With DFT (r2SCAN), we obtain for a neutral Mn vacancy (site 2 of 2) in Mn2Fe9Co5 (P4/mmm) (32-atom cell) a density of states within about 0.4 eV of the Fermi energy of 0.493 states/eV per atom, a spin polarization around the Fermi energy of -41.83 %, a net spin magnetic moment per cell of 77.56 μB and a maximum site-projected spin moment of 3.319 μB.
Calculations on NbRhPtCu (I-4m2, no. 119) with OFR2 yield a density of states within about 0.4 eV of the Fermi energy of 0.431 states/eV per atom.
With BEEF-vdW, we obtain for RhCo2Ni3Al6 (P4mm, no. 99) a density of states within about 0.4 eV of the Fermi energy of 0.446 states/eV per atom, a spin polarization around the Fermi energy of 6.14 % and a maximum site-projected spin moment of 0.262 μB.
Calculations on arsenic substituting for nitrogen (site 2 of 2) in Hf8CN4 (R-3m, no. 166) (1 in 8) with hybrid DFT (HSE06) yield a density of states within about 0.4 eV of the Fermi energy of 0.346 states/eV per atom.
With DFT (r2SCAN), we obtain for a neutral vacant arsenic site in MgNi4As2 (P4_2/mnm, no. 136) (28-atom cell) a density of states within about 0.4 eV of the Fermi energy of 0.610 states/eV per atom.
Calculations on bismuth substituting for palladium in PdSe2 (Pa-3, no. 205) (1 in 8) with DFT (r2SCAN) yield a density of states within about 0.4 eV of the Fermi energy of 0.516 states/eV per atom.
Calculations on Si substituting for Al in AlB2 (P6/mmm) (1 in 8) with r2SCAN+D3(BJ) yield a density of states within about 0.4 eV of the Fermi energy of 0.123 states/eV per atom.
With r2SCAN+SOC, we obtain for Au2AgIn2Sn (P-4m2, no. 115) (remark: doubtful) a density of states within about 0.4 eV of the Fermi energy of 0.384 states/eV per atom.
With hybrid DFT (HSE06), we obtain for a neutral Mg vacancy in Mg2LaSi2 (I4/mmm) (25-atom cell) a density of states within about 0.4 eV of the Fermi energy of 0.407 states/eV per atom.
With DFT (r2SCAN), we obtain for Hf3Zr3AuSb2 (P31m, no. 157) a density of states within about 0.4 eV of the Fermi energy of 0.572 states/eV per atom.
With optB88-vdW, we obtain for Sc5As4S (I4/m, no. 87) a density of states within about 0.4 eV of the Fermi energy of 0.259 states/eV per atom.
With DFT (r2SCAN), we obtain for TaRhCoZn (I-4m2, no. 119) a density of states within about 0.4 eV of the Fermi energy of 0.375 states/eV per atom.